Calculated properties

* LiZn$_{2}$InSe$_{4}$ (I$\bar{4}$, No. 82): derived from G0W0 with the Wannier-Mott model (from r²SCAN) computed absolute difference between the optical band gap and 2.5 eV 0.14 eV
* Cs$_{3}$Cd$_{2}$F$_{7}$ (I4/mmm, No. 139), gap: HSE06, wavelength: 589, thickness: 500: r²SCAN+rVV10 computed Kane energy E$_{P}$ of the lowest direct interband transition 0.00 eV